Calculated properties

Calculations on Cu2TlBSe4 in #82 with evGW@r2SCAN yield a calculated band gap of 0.41 eV.

With DFT-PBEsol, we obtain for Zr2RuIn in P4/mmm (remark: without LO-TO splitting) a highest phonon wavenumber at q = 0 (without LO–TO splitting) of 209 1/cm.

With BEEF-vdW, we obtain for NaScCuAgCl6 in #146 (remark: doubtful) a directionally averaged hole effective mass (harmonic mean) of 4.638 m_e.

With r2SCAN+D3(BJ), we obtain for chalcopyrite CdSnAs2 in I-42d (+3% uniaxial strain along [110], other dimensions held) an energy relative to the unstrained structure of 7.266 meV per atom and a uniaxial stress (tension positive) of 2.725 GPa.

With DFT-r2SCAN, we obtain for CuPbGeAs3 in #1 a calculated band gap of 0.00 eV.

Calculations on LuAuSi in #194 with WC yield a calculated band gap of 0.00 eV.

With DFT (LDA), we obtain for V2MoZn in #129 (remark: doubtful: it includes the strain energy of another functional's geometry) a ΔHf of 0.02 eV per atom.

With rVV10, we obtain for ZnWSe4 in #15 (at 1.5 GPa) a maximum distance from Se to its first-shell neighbors of 2.758 Å and a ΔV/V of -4.537 %.

With BLYP, we obtain for Mo2WRu3Ni6 in C2/m (remark: doubtful: it includes the strain energy of another functional's geometry) an excess enthalpy over a mechanical mixture of P4/mmm WRuNi2 and P4/mmm MoRuNi2 of -0.607 meV per atom.

With PBE0-1/3, we obtain for K2AuCuTe2 in #187 a calculated band gap of 1.57 eV.

Calculations on Hf3Sn2S5Se5 in #156 with SOGGA (remark: doubtful: it includes the strain energy of another functional's geometry) yield a ΔHf of -1.01 eV per atom.

With r2SCAN+rVV10, we obtain for Na2Ga2S3Se in #5 a calculated band gap of 2.98 eV.